DFT results

1. Al2CaSi2 [P63/mmc, #194]: DFT (PBEsol) energy of formation -0.28 eV/atom
2. IrAg2Sc3 [P-3m1, #164]: PET-OMAD-S (machine-learned potential) energy of formation -0.56 eV/atom
3. Nb5Ru [Cmmm]: r2SCAN+SOC energy of formation -0.18 eV/atom
4. SnTiS2Te2 [P3m1, #156]: rVV10 energy of formation -0.60 eV/atom
5. ZnCuAgAu [F-43m, #216]: WC energy of formation -0.09 eV/atom
6. Al2SiSe [I-42d, #122]: DFT (r2SCAN) energy of formation -0.37 eV/atom
7. Ga2SrBa2AsP3 [Cm, #8]: DFT (PBEsol) energy of formation -0.88 eV/atom
8. SiSe [Cmc21, #36]: rev-vdW-DF2 energy of formation -0.26 eV/atom
9. MoTiTa2Si4 [Pmm2, #25]: DFT (PBEsol) energy of formation -0.39 eV/atom
10. TaRb2F4 [Fmmm, #69]: r2SCAN+D3(BJ) (remark: doubtful: it includes the strain energy of another functional's geometry) energy of formation -2.29 eV/atom
11. AlGa3Sb4 [Pmm2, #25]: DFT (LDA) (remark: doubtful: it includes the strain energy of another functional's geometry) energy of formation -0.12 eV/atom
12. AlN [R3m, #160]: PET-OMat-S+D3(BJ) (machine-learned potential) energy of formation -1.54 eV/atom; vs observed: AlN (P63mc): formation enthalpy = -318 kJ/mol (298.15 K)
13. MoVZr2 [R-3m, #166]: DFT (r2SCAN) energy of formation 0.01 eV/atom
14. BiLu2SbO6 [R3, #146]: MACE-MPA-0+D3(BJ) (machine-learned potential) energy of formation -2.67 eV/atom
15. BiCuSr [P-6m2, #187]: DFT (PBEsol) energy of formation -0.50 eV/atom
16. MnFe2Pt [R-3m]: MACE-MPA-0 (machine-learned potential) (remark: not the ground state) energy of formation 0.05 eV/atom
17. Mg2Hg2CdTe5 [R3m, #160]: DFT (r2SCAN) energy of formation -0.61 eV/atom
18. Mg2Si2PSbAs2 [C2, #5]: OFR2 energy of formation -0.29 eV/atom
19. tetragonal MoBaO4: vdW-DF-C09 energy of formation -2.89 eV/atom; vs observed: formation enthalpy = -373.8 kcal/mol, or -2.702 eV/atom (298 K)
20. ZnBa2O2Br2 [C2/m, #12]: hybrid DFT (HSE06) energy of formation -2.30 eV/atom
21. Al2CuNiCo [P3m1, #156]: r2SCAN-L energy of formation -0.26 eV/atom
22. VGe [P213]: hybrid DFT (HSE06) energy of formation -0.31 eV/atom
23. SrSc2S4 [I422]: r2SCAN+D3(BJ)-ATM energy of formation -2.10 eV/atom
24. GaInCu2Se4 [I-42m, #121]: MACE-MPA-0+D3(BJ) (machine-learned potential) energy of formation -0.44 eV/atom